First-principles data

Gd2Y2O4TeCl2 [I4/mmm]
functional: r²SCAN
bulk modulus B: 85 GPa

W5Si3 [I4/mcm]
functional: r²SCAN
bulk modulus B: 288 GPa